According to r²SCAN+rVV10, AcPdSb (P63/mmc) has a plasma frequency of 1.33 eV, a rms Fermi velocity of 3.90 ×10⁵ m/s, a resistivity times mean free path of 127 ×10⁻¹⁶ Ω m², a lowest plasma frequency of 0.70 eV, a highest plasma frequency of 1.55 eV and a resistivity times mean free path along best axis of 97.4 ×10⁻¹⁶ Ω m².

According to r²SCAN, PbBi2O6 (P42/mnm) has a plasma frequency of 1.89 eV, a rms Fermi velocity of 2.59 ×10⁵ m/s, a resistivity times mean free path of 38.9 ×10⁻¹⁶ Ω m², a lowest plasma frequency of 1.64 eV, a highest plasma frequency of 2.00 eV and a resistivity times mean free path along best axis of 33.5 ×10⁻¹⁶ Ω m².